First-principles data

Cu (space group Fm-3m), solute Co on the (111) surface, unreconstructed, with the B step (close-packed, with a triangular microfacet), on the vicinal (332) surface with terraces 11.7 Å wide, one Co per 7.6 Å of step, with Co in place of a top-layer Cu atom at the step's foot; DFT-PBEsol; Δz above the unrelaxed step-edge atoms -2.12 Å; lateral offset from the unrelaxed step edge toward the lower terrace 0.75 Å; minimum Co-Cu distance 2.44 Å